TiV3 in Cmcm, (110) surface, 9.9 Å film by LDA => vacuum work function 3.61 eV
Zn3Au3Ca, (0001)-oriented film, slab thickness of about 10 Å, indexed in the ordered cell, Ca atoms nearest the surface replaced with La by HSE03 => vacuum work function 3.16 eV
ScHfNi in Pnma, (001) surface, 11.4 Å film by r2SCAN+rVV10 => vacuum work function 3.12 eV
C14 Os2Ce, (10-10) slab, thickness t = 4.6 Å by PBEsol => vacuum work function 3.01 eV